Calculated properties

methyl-terminated amorphous SiO2 with residual OH (2.8 Si-CH3 and 1.4 OH per nm²), a model of SiOCH, reaction O-H* + RuCp2 → O-Ru(C5H5)* + CpH (RuCp2 = bis(cyclopentadienyl)ruthenium) at a full inhibitor layer of acetic acid (bound by AcOH + OH* → C2H3O2* + H2O; 0.7 per nm²), A = 1.45 nm² per cell by ωB97M-V//r2SCAN+rVV10 (remark: not checked against measurements; one patch of a glass that a learned potential made; the slab may have a lower form) => ETS relative to the separated reactants 2.26 eV, barrier height measured from the adsorbed state 2.89 eV, inhibitor-induced shift in transition-state energy (inhibited minus uninhibited surface, each at its best site) 0.61 eV, adsorbed-product state energy with respect to the isolated reactants 1.33 eV, ΔE, separated reactants → separated products 2.61 eV